silicon (100) surface, initially bare with p(2×2) buckled dimers, with 6.8 × 10¹⁴ Cl atoms/cm² adsorbed, reaction 1/2 Cl2(g) → Cl(surface), surface unit cell of 1.18 nm² / rev-vdW-DF2//r2SCAN+rVV10 (remark: r2SCAN+rVV10 missed its lab check on metals) / mean energy of reaction for building up this coverage from zero: -2.62 eV / mean energy of reaction for raising the coverage from 5.1 per nm² to this value: -2.63 eV
hydroxyl-terminated cubic bixbyite In2O3(111) carrying 3.4 bridging OH groups per nm², after 0.6 OH groups per nm² were each replaced by one F, reaction OH(surface) + 1/2 F2(g) → F(surface) + 1/2 O2(g) + 1/2 H2(g), surface unit cell of 1.78 nm² / HSE06//r2SCAN+rVV10 (remark: not checked against measurements) / mean energy of reaction for building up this coverage from zero: -0.73 eV
Cl adsorbed on clean Al(100), coverage 12.6 nm⁻², reaction 1/2 Cl2(g) → Cl(surface), surface unit cell of 1.27 nm² / RPBE//r2SCAN+rVV10 (remark: r2SCAN+rVV10 missed its lab check; a rebuilt layer, which a real surface needn't reach) / mean energy of reaction for building up this coverage from zero: -1.92 eV / mean energy of reaction for raising the coverage from 9.4 per nm² to this value: -1.86 eV
initially bare Cu(110), after adsorbing 2.8 Cl per nm², reaction HCl(g) → Cl(surface) + 1/2 H2(g), 0.72 nm² cell / r2SCAN+rVV10 (remark: this method missed its lab check) / mean energy of reaction for building up this coverage from zero: -1.60 eV
S adsorbed on clean Mo(110), coverage 14.3 nm⁻², reaction 1/2 S2(g) → S(surface), surface unit cell of 0.84 nm² / r2SCAN+rVV10 (remark: this method missed its lab check; a rebuilt layer, which a real surface needn't reach) / mean energy of reaction for building up this coverage from zero: -2.67 eV / mean energy of reaction for raising the coverage from 10.7 per nm² to this value: -0.99 eV
AlN(10-10), with one OH on each top Al and one H on each top N, after adsorbing 1.1 HF per nm², reaction HF(g) → HF(surface, split or whole), surface unit cell of 0.93 nm² / HSE06//r2SCAN+rVV10 (remark: not checked against measurements; a rebuilt layer, which a real surface needn't reach; the starting surface has a lower form) / mean energy of reaction for building up this coverage from zero: -2.21 eV
rearranged form of fluorinated wurtzite ZnO(10-10), with F, after replacing 4.5 O per nm² by 2 F each, reaction O(surface) + F2(g) → 2 F(surface) + 1/2 O2(g), 1.34 nm² cell / HSE06//r2SCAN+rVV10 (remark: not checked against measurements; a rebuilt layer, which a real surface needn't reach) / mean energy of reaction for building up this coverage from zero: -4.32 eV
α-cristobalite SiO2(101) precovered with 4.9 F/nm², with 2.5 O/nm² each then replaced by 2 F, reaction O(surface) + F2(g) → 2 F(surface) + 1/2 O2(g), surface unit cell of 1.63 nm² / r2SCAN+rVV10 (remark: not checked against measurements) / mean energy of reaction for building up this coverage from zero: -4.04 eV
rearranged form of bare β-Si3N4(0001), after replacing 2 N by 3 O at 4.0 places per nm², reaction 2 N(surface) + 3 H2O(g) → 3 O(surface) + 2 NH3(g), 1.50 nm² cell / r2SCAN+rVV10 (remark: not checked against measurements; a rebuilt layer, which a real surface needn't reach; its edge-sharing tetrahedra may be unusually reactive) / mean energy of reaction for building up this coverage from zero: -5.64 eV / mean energy of reaction for raising the coverage from 2.7 per nm² to this value: -5.61 eV
germanium (100) surface, initially bare with p(2×2) buckled dimers, with 15.6 × 10¹⁴ F atoms/cm² adsorbed, reaction F(g) → F(surface), surface unit cell of 1.28 nm² / rev-vdW-DF2//r2SCAN+rVV10 (remark: r2SCAN+rVV10 missed its lab check on metals; a rebuilt layer, which a real surface needn't reach) / mean energy of reaction for building up this coverage from zero: -4.45 eV
rearranged form of amorphous HfO2 with F, after replacing 2.5 O per nm² by 2 F each, reaction O(surface) + 2 HF(g) → 2 F(surface) + H2O(g), 1.20 nm² cell / RPA@PBEsol//r2SCAN+rVV10 (remark: not checked against measurements; a rebuilt layer, which a real surface needn't reach; one patch of a glass that a learned potential made; the slab may be too thin) / mean energy of reaction for building up this coverage from zero: -1.41 eV
RuAl(110) slab, initially bare, with H surface coverage of 23.9 atoms per square nanometre, reaction H(g) → H(surface), surface unit cell of 1.00 nm² / r2SCAN+rVV10 (remark: this method missed its lab check; r2SCAN+rVV10's magnetism here may be an artefact) / mean energy of reaction for building up this coverage from zero: -2.86 eV
F adsorbed on clean Ir(111), coverage 23.6 nm⁻², reaction 1/2 F2(g) → F(surface), surface unit cell of 0.76 nm² / r2SCAN+rVV10 (remark: this method missed its lab check; a rebuilt layer, which a real surface needn't reach) / mean energy of reaction for building up this coverage from zero: -2.31 eV / mean energy of reaction for raising the coverage from 15.7 per nm² to this value: -1.68 eV
Si0.5Ge0.5(100)-(2×1), with one H on each dimer atom, after replacing 0.8 H per nm² by Cl, reaction H(surface) + 1/2 Cl2(g) → Cl(surface) + 1/2 H2(g), surface unit cell of 1.23 nm² / HSE06//r2SCAN+rVV10 (remark: r2SCAN+rVV10 missed its lab check on metals; one random arrangement of the alloy) / mean energy of reaction for building up this coverage from zero: -1.66 eV
OH-covered m-ZrO2(-111) with 4.5 nm⁻² bridge-bonded OH, after one-for-one Cl-for-OH exchange of 4.5 OH nm⁻², reaction OH(surface) + 1/2 Cl2(g) → Cl(surface) + 1/2 O2(g) + 1/2 H2(g), surface unit cell of 1.33 nm² / rev-vdW-DF2//r2SCAN+rVV10 (remark: not checked against measurements) / mean energy of reaction for building up this coverage from zero: 1.25 eV
NiAl(110) slab, initially bare, with S surface coverage of 13.0 atoms per square nanometre, reaction 1/2 S2(g) → S(surface), surface unit cell of 0.92 nm² / r2SCAN+rVV10 (remark: this method missed its lab check; a rebuilt layer, which a real surface needn't reach) / mean energy of reaction for building up this coverage from zero: -1.98 eV / mean energy of reaction for raising the coverage from 8.7 per nm² to this value: -1.44 eV
rearranged form of fluorinated β-Ga2O3(010), with terminal F and bridging F, after replacing 2.2 O per nm² by 2 F each, reaction O(surface) + F2(g) → 2 F(surface) + 1/2 O2(g), surface unit cell of 1.37 nm² / RPBE//r2SCAN+rVV10 (remark: not checked against measurements; a rebuilt layer, which a real surface needn't reach) / mean energy of reaction for building up this coverage from zero: -3.71 eV
hydroxylated anatase TiO2(001) (4.7 terminal OH nm⁻²) after exchange of 1.6 OH nm⁻² for F, reaction OH(surface) + 1/2 F2(g) → F(surface) + 1/2 O2(g) + 1/2 H2(g), surface unit cell of 1.28 nm² / RPBE//r2SCAN+rVV10 (remark: not checked against measurements; a rebuilt layer, which a real surface needn't reach) / mean energy of reaction for building up this coverage from zero: -0.90 eV
H adsorbed on clean Ni(100), coverage 8.3 nm⁻², reaction H(g) → H(surface), surface unit cell of 0.96 nm² / rev-vdW-DF2//r2SCAN+rVV10 (remark: r2SCAN+rVV10 missed its lab check; its electronic state is in doubt) / mean energy of reaction for building up this coverage from zero: -2.95 eV
4H-SiC(0001), with one H on each top Si atom, after replacing 1.0 H per nm² by F, reaction H(surface) + 1/2 F2(g) → F(surface) + 1/2 H2(g), 0.98 nm² cell / RPBE//r2SCAN+rVV10 (remark: r2SCAN+rVV10 missed its lab check on metals; on the hexagonally stacked one of this polytype's two terraces) / mean energy of reaction for building up this coverage from zero: -3.82 eV
initially bare (100) surface of MgO after replacing 2.8 O per nm² with 2 Br each, reaction O(surface) + 2 HBr(g) → 2 Br(surface) + H2O(g), surface unit cell of 1.41 nm² / RPBE//r2SCAN+rVV10 (remark: not checked against measurements; a rebuilt layer, which a real surface needn't reach) / mean energy of reaction for building up this coverage from zero: -0.53 eV / mean energy of reaction for raising the coverage from 0.7 per nm² to this value: -0.56 eV
Br adsorbed on clean Ag(100), coverage 0.8 nm⁻², reaction HBr(g) → Br(surface) + 1/2 H2(g), surface unit cell of 1.33 nm² / r2SCAN+rVV10 (remark: this method missed its lab check) / mean energy of reaction for building up this coverage from zero: -1.57 eV
InP(110) slab, initially bare, with Cl surface coverage of 8.2 atoms per square nanometre, reaction Cl(g) → Cl(surface), surface unit cell of 1.47 nm² / RPBE//r2SCAN+rVV10 (remark: r2SCAN+rVV10 missed its lab check on metals; a rebuilt layer, which a real surface needn't reach) / mean energy of reaction for building up this coverage from zero: -2.63 eV